Formula, Functional, Remark, Energy barrier for migration of the pair formed by Ag on a Ru site and a Ru vacancy [eV]
volume diffusion of silver in ruthenium, RPBE, the same calculation in r2SCAN missed its lab check, 2.17